DFT results

Formula  Case  Method  Remark  Electric quadrupole coupling constant C_Q of the O-17 nucleus [MHz]  η_Q
amorphous InGaZnO4 (cooled at 270 K/ps)  O atom (bonded to 1 In, 1 Ga and 1 Zn; to 2 In, 1 Ga and 1 Zn without the defect; 2.63 Å from the defect) at an O vacancy (charge +2; the missing O was bonded to 1 In, 1 Ga and 2 Zn; nearest metals In at 2.4 Å, Zn at 2.4 Å, Ga at 2.6 Å, Zn at 3.0 Å and Zn at 3.2 Å)  r²SCAN  such values missed their lab check; a learned potential made the glass  4.90  0.51